Formula, Symmetry, Functional, ⟨ε_2^inter⟩ (800–2500 nm)
LaY₂Zn₄Si₄, #71, DFT (r2SCAN), 24
Sc2CrRu5B2, P4/mbm, DFT (r2SCAN), 40
Ca₃Zn₂Ga₉, #71, DFT (r2SCAN), 42
TiTa₂Rh₅, #55, DFT (r2SCAN), 38
Pt₆AgSn, #123, DFT (r2SCAN), 43
Ti₃MnPd₂Al₃, #189, DFT (r2SCAN), 32
Ti₄AlSnC₂, #187, DFT (r2SCAN), 27
RhIrPt, #156, DFT (r2SCAN), 86
one-dimensional long-period superstructure PdCu₃, #123, DFT (r2SCAN), 42
ScPd₂Si₂, #129, DFT (r2SCAN), 22
Th₂Ru₂Tl, #65, DFT (r2SCAN), 33
Tb₂Rh₃Si₅, #15, DFT (r2SCAN), 31
Cu₄Ag, #59, DFT (r2SCAN), 9.2
Ag₅As, #8, DFT (r2SCAN), 39
Ti₂Pd₃In, #164, DFT (r2SCAN), 39
CaCu₂Sb₂, #139, DFT (r2SCAN), 20
TiCo2Ga5, I4/mmm, DFT (r2SCAN), 30
HfTiRh₂, #123, DFT (r2SCAN), 34
Ba₄Pd₃Cu, #25, DFT (r2SCAN), 17
V₃Mn₄Co, #123, DFT (r2SCAN), 36
Ti₃AuIn₂, #123, DFT (r2SCAN), 32
Y₃Pd₄Si₄, #71, DFT (r2SCAN), 20
NbMo₂Si₆, #21, DFT (r2SCAN), 11
Sc₈Ge₃SiTe₄, #166, DFT (r2SCAN), 14